Relaxed structures from a DFT study of one Cs atom on free-standing monolayer 1H-MoTe2 with one Te vacancy in the upper face

They can include metastable forms and reference structures, such as a clean host or a free molecule. Learned potentials proposed many of the starting structures, and made any amorphous part.

A slab (CsMo21Te41, net moment 1 μB), relaxed in r2SCAN+rVV10:
63
Lattice="15.928 3.0653 0 -10.6187 12.2614 0 0 0 18" pbc="T T F"
Te 0.021 0.02 6.184
Te -1.774 3.064 6.34
Te 1.783 3.114 6.301
Te 12.416 3.12 6.342
Te -7.086 12.306 6.331
Te 3.528 12.274 6.296
Te 7.06 12.291 6.334
Te 5.318 3.105 6.379
Te 8.858 3.108 6.387
Te -3.544 6.149 6.378
Te -0.005 6.168 6.36
Te 3.545 6.163 6.378
Te 7.082 6.168 6.394
Te 10.618 6.165 6.386
Te -5.31 9.222 6.361
Te -1.777 9.227 6.369
Te 1.768 9.226 6.368
Te 5.304 9.223 6.376
Te 8.842 9.227 6.384
Te -3.548 12.298 6.371
Te -0.013 12.294 6.361
Mo 1.669 1.072 8.034
Mo 5.234 13.393 8.033
Mo 14.3 4.041 8.07
Mo 0.003 4.094 8.123
Mo -7.093 10.256 8.13
Mo 1.791 13.323 8.121
Mo 5.294 1.062 8.158
Mo -3.526 4.094 8.167
Mo 3.524 4.106 8.159
Mo 7.084 4.124 8.185
Mo 10.649 4.124 8.17
Mo -5.311 7.184 8.172
Mo -1.773 7.18 8.164
Mo 1.768 7.182 8.165
Mo 5.302 7.186 8.183
Mo 8.854 7.19 8.189
Mo -3.549 10.252 8.164
Mo -0.001 10.251 8.16
Mo 3.538 10.271 8.155
Mo 7.059 10.258 8.162
Mo -1.774 13.316 8.169
Te -1.702 2.998 9.912
Te 1.715 3.028 9.922
Te 12.512 3.09 9.908
Te -0.004 6.134 9.94
Te -5.336 9.242 9.949
Te -7.197 12.313 9.884
Te 0.021 12.308 9.938
Te 3.565 12.373 9.923
Te 6.997 12.389 9.881
Te 5.296 3.092 9.962
Te 8.874 3.096 9.967
Te -3.533 6.146 9.961
Te 3.523 6.146 9.964
Te 7.078 6.168 9.981
Te 10.636 6.158 9.975
Te -1.774 9.229 9.956
Te 1.773 9.238 9.953
Te 5.296 9.246 9.964
Te 8.835 9.254 9.97
Te -3.56 12.296 9.959
Cs 0.026 0.015 11.816

A slab (CsMo21Te41, net moment 1 μB), relaxed in r2SCAN+rVV10:
63
Lattice="15.928 3.0653 0 -10.6187 12.2614 0 0 0 18" pbc="T T F"
Cs 5.36 13.144 5.612
Te 0.021 0.015 8.61
Te -1.781 3.042 8.741
Te 1.784 3.09 8.703
Te 12.405 3.093 8.741
Te 3.502 12.233 8.717
Te -7.074 12.274 8.727
Te 5.316 3.074 8.788
Te 8.852 3.074 8.791
Te -3.542 6.122 8.79
Te -0.007 6.134 8.776
Te 3.54 6.133 8.784
Te 7.082 6.136 8.802
Te 10.617 6.136 8.796
Te -5.299 9.191 8.777
Te -1.773 9.195 8.782
Te 1.761 9.189 8.779
Te 5.305 9.189 8.785
Te 8.849 9.192 8.794
Te -3.545 12.263 8.778
Te -0.022 12.264 8.774
Te 7.085 12.251 8.762
Mo 1.696 1.045 10.432
Mo 5.232 13.355 10.424
Mo 14.277 4.022 10.469
Mo 0 4.051 10.53
Mo -7.083 10.238 10.539
Mo 1.783 13.304 10.527
Mo 5.293 1.022 10.559
Mo -3.522 4.066 10.574
Mo 3.516 4.077 10.563
Mo 7.084 4.092 10.589
Mo 10.646 4.087 10.571
Mo -5.311 7.152 10.583
Mo -1.773 7.151 10.577
Mo 1.769 7.151 10.575
Mo 5.3 7.153 10.587
Mo 8.851 7.16 10.596
Mo -3.541 10.221 10.576
Mo 0.001 10.221 10.572
Mo 3.534 10.235 10.56
Mo 7.065 10.221 10.569
Mo -1.78 13.287 10.576
Te -1.702 2.953 12.326
Te 1.712 2.98 12.332
Te 12.517 3.067 12.32
Te -0.003 6.092 12.348
Te -7.202 12.289 12.299
Te 0.022 12.284 12.348
Te 3.573 12.356 12.325
Te 6.988 12.372 12.284
Te 5.29 3.056 12.363
Te 8.874 3.067 12.376
Te -3.532 6.112 12.374
Te 3.523 6.11 12.373
Te 7.075 6.135 12.388
Te 10.64 6.122 12.378
Te -5.336 9.216 12.36
Te -1.77 9.198 12.371
Te 1.776 9.208 12.365
Te 5.295 9.218 12.369
Te 8.834 9.222 12.383
Te -3.564 12.267 12.37

A slab (CsMo21Te41, net moment 1 μB), relaxed in r2SCAN+rVV10:
63
Lattice="15.928 3.0653 0 -10.6187 12.2614 0 0 0 18" pbc="T T F"
Cs 1.836 1.065 5.614
Te 5.233 15.283 8.611
Te -1.818 3.076 8.692
Te 12.353 3.062 8.734
Te 3.512 12.234 8.732
Te 7.059 12.215 8.697
Te 1.742 3.038 8.768
Te 5.283 3.05 8.794
Te 8.82 3.051 8.79
Te -3.57 6.12 8.775
Te -0.03 6.132 8.774
Te 3.512 6.109 8.795
Te 7.052 6.11 8.8
Te 10.585 6.119 8.783
Te -5.331 9.174 8.773
Te -1.801 9.189 8.782
Te 1.74 9.183 8.782
Te 5.278 9.168 8.788
Te 8.82 9.172 8.782
Te -0.036 12.248 8.775
Te -7.116 12.251 8.764
Te -3.574 12.252 8.788
Mo 14.209 4.109 10.43
Mo 5.343 13.317 10.431
Mo 1.609 0.924 10.462
Mo -0.049 4.048 10.528
Mo -7.14 10.199 10.529
Mo 1.758 13.279 10.537
Mo 3.501 4.049 10.576
Mo 7.052 4.064 10.592
Mo 10.605 4.076 10.564
Mo -5.34 7.132 10.571
Mo -1.805 7.14 10.571
Mo 1.74 7.139 10.579
Mo 5.279 7.128 10.59
Mo 8.822 7.142 10.586
Mo 12.382 7.128 10.554
Mo -3.576 10.207 10.576
Mo -0.029 10.207 10.576
Mo 3.515 10.213 10.562
Mo 7.05 10.224 10.558
Mo -5.362 13.267 10.574
Mo -1.803 13.268 10.581
Te 1.663 2.933 12.312
Te -1.748 2.974 12.334
Te 12.491 3.077 12.293
Te -0.034 6.084 12.348
Te -5.371 9.193 12.349
Te -7.245 12.235 12.317
Te 3.592 12.343 12.295
Te 7.003 12.329 12.333
Te 5.263 3.035 12.381
Te 8.849 3.05 12.378
Te -3.564 6.099 12.362
Te 3.494 6.093 12.378
Te 7.054 6.113 12.386
Te 10.616 6.113 12.364
Te -1.802 9.184 12.37
Te 1.751 9.198 12.37
Te 5.281 9.2 12.364
Te 8.808 9.202 12.37
Te -3.591 12.248 12.374
Te 0 12.266 12.357

A slab (CsMo21Te41, net moment 1 μB), relaxed in r2SCAN+rVV10:
63
Lattice="15.928 3.0653 0 -10.6187 12.2614 0 0 0 18" pbc="T T F"
Cs 0.02 2.178 5.602
Te 5.284 15.292 8.624
Te -1.801 3.093 8.733
Te 12.38 3.071 8.737
Te 3.544 12.248 8.738
Te 7.089 12.229 8.705
Te -7.101 12.274 8.744
Te 1.791 3.037 8.784
Te 5.317 3.064 8.806
Te 8.848 3.066 8.799
Te -3.548 6.139 8.783
Te 0.004 6.141 8.782
Te 3.545 6.124 8.801
Te 7.079 6.124 8.811
Te 10.606 6.135 8.795
Te -5.308 9.195 8.78
Te -1.774 9.2 8.786
Te 1.77 9.196 8.786
Te 5.309 9.185 8.798
Te 8.845 9.188 8.792
Te -3.552 12.267 8.793
Te -0.01 12.258 8.782
Mo 14.231 4.101 10.44
Mo 5.375 13.33 10.44
Mo 1.654 0.927 10.48
Mo -0.007 4.062 10.54
Mo -7.117 10.229 10.533
Mo 1.785 13.292 10.541
Mo 5.273 1.014 10.579
Mo -3.531 4.086 10.569
Mo 3.535 4.07 10.586
Mo 7.085 4.079 10.604
Mo 10.637 4.089 10.573
Mo -5.314 7.15 10.58
Mo 5.307 7.144 10.6
Mo -1.776 7.15 10.576
Mo 1.772 7.154 10.584
Mo 8.847 7.157 10.598
Mo -3.546 10.22 10.58
Mo 0 10.215 10.58
Mo 3.542 10.228 10.569
Mo 7.08 10.242 10.571
Mo -1.776 13.282 10.587
Te 1.704 2.946 12.323
Te -1.721 2.985 12.335
Te 12.517 3.083 12.306
Te -7.212 12.246 12.337
Te 7.034 12.349 12.343
Te 3.62 12.356 12.301
Te 5.294 3.046 12.388
Te 8.88 3.061 12.386
Te -3.538 6.12 12.374
Te -0.001 6.099 12.354
Te 3.524 6.111 12.389
Te 7.081 6.128 12.398
Te 10.64 6.126 12.376
Te -5.346 9.215 12.352
Te -1.774 9.196 12.375
Te 1.78 9.212 12.377
Te 5.308 9.218 12.372
Te 8.837 9.219 12.382
Te -3.565 12.261 12.377
Te 0.027 12.275 12.36

A slab (CsMo21Te41, net moment 1 μB), relaxed in r2SCAN+rVV10:
63
Lattice="15.928 3.0653 0 -10.6187 12.2614 0 0 0 18" pbc="T T F"
Cs 0.026 0.019 6.262
Te 8.741 3.03 8.035
Te -1.807 3.119 7.975
Te 12.372 3.089 8.002
Te 1.611 3.192 8.05
Te -3.546 6.102 8.034
Te 6.993 6.058 8.047
Te -0.03 6.223 8.049
Te 3.488 6.255 7.961
Te 8.841 9.123 8.042
Te -1.763 9.193 8.027
Te 1.74 9.247 8.019
Te -3.463 12.18 7.961
Te 7.135 12.177 7.962
Te 3.576 12.298 8.002
Te 10.576 6.073 8.105
Te -5.251 9.108 8.062
Te 5.279 9.212 8.11
Te -7.054 12.067 8.057
Te 0.038 12.302 8.121
Te 5.073 2.941 8.179
Mo 6.978 4.022 9.848
Mo 10.545 3.963 9.843
Mo -3.527 4.086 9.844
Mo -5.296 7.062 9.843
Mo 5.244 7.107 9.844
Mo 8.756 7.099 9.843
Mo -1.809 7.188 9.846
Mo 1.777 7.236 9.847
Mo -3.485 10.213 9.848
Mo -0.01 10.189 9.847
Mo 7.128 10.215 9.844
Mo 3.444 10.281 9.844
Mo -1.842 13.281 9.847
Mo 1.89 13.369 9.848
Mo 2.991 1.736 9.878
Mo -0.172 4.214 9.853
Mo 13.934 4.275 9.857
Mo 3.325 4.383 9.853
Mo -7.071 9.999 9.852
Mo -5.16 12.974 9.853
Mo 5.411 12.997 9.855
Te 0.441 0.254 10.017
Te 5.078 2.943 11.535
Te 6.995 6.062 11.643
Te 10.578 6.072 11.582
Te -0.031 6.227 11.649
Te -5.25 9.102 11.634
Te 8.84 9.123 11.645
Te 5.279 9.215 11.579
Te 0.042 12.303 11.575
Te 8.747 3.032 11.658
Te -1.817 3.121 11.727
Te 12.37 3.09 11.697
Te 1.614 3.225 11.683
Te -3.548 6.099 11.656
Te 3.492 6.26 11.736
Te -1.762 9.193 11.668
Te 1.745 9.252 11.674
Te -7.024 12.054 11.674
Te -3.459 12.18 11.738
Te 7.132 12.169 11.737
Te 3.579 12.298 11.695

A slab (CsMo21Te41, net moment 1 μB), relaxed in r2SCAN+rVV10:
63
Lattice="15.928 3.0653 0 -10.6187 12.2614 0 0 0 18" pbc="T T F"
Te 12.239 2.89 5.867
Cs 0.085 0.024 6.383
Te 3.619 6.329 8.345
Te -3.395 12.159 8.346
Te 8.821 3.05 8.426
Te 1.829 3.235 8.365
Te 10.665 6.115 8.431
Te -5.216 9.119 8.416
Te -1.722 9.116 8.436
Te 1.801 9.239 8.436
Te -6.978 12.172 8.406
Te -0.011 12.212 8.419
Te 3.495 12.306 8.382
Te -1.576 2.749 8.525
Te 5.239 3.008 8.541
Te 12.384 2.999 8.532
Te -3.461 5.995 8.459
Te 0.075 6.135 8.454
Te 7.118 6.145 8.458
Te 5.365 9.299 8.452
Te 8.861 9.253 8.46
Te 6.925 12.54 8.536
Mo 3.188 1.853 10.231
Mo 14.32 3.473 10.24
Mo 0.083 4.077 10.241
Mo 7.087 4.074 10.237
Mo 10.566 4.085 10.232
Mo 3.486 4.459 10.235
Mo 12.488 6.979 10.229
Mo -5.225 7.107 10.232
Mo -1.709 7.085 10.238
Mo 1.858 7.208 10.24
Mo 5.354 7.223 10.239
Mo 8.905 7.171 10.232
Mo -6.937 10.15 10.231
Mo -3.462 10.174 10.233
Mo 0.005 10.196 10.239
Mo 3.559 10.266 10.242
Mo 7.083 10.345 10.235
Mo -5.061 13.016 10.228
Mo 1.724 13.186 10.243
Mo -1.755 13.254 10.234
Mo 4.867 13.633 10.233
Te 5.234 3 11.926
Te 6.919 12.547 11.937
Te -1.586 2.736 11.958
Te 8.831 3.045 12.043
Te 12.397 2.984 12.036
Te -3.463 5.989 12.007
Te 0.072 6.131 12.026
Te 7.123 6.144 12.015
Te 10.672 6.111 12.031
Te -5.222 9.122 12.049
Te -1.728 9.117 12.037
Te 1.801 9.243 12.045
Te 5.37 9.304 12.027
Te 8.863 9.252 12.008
Te 1.829 3.219 12.105
Te 3.619 6.322 12.133
Te -6.991 12.174 12.051
Te -3.406 12.16 12.116
Te -0.016 12.216 12.058
Te 3.51 12.322 12.105
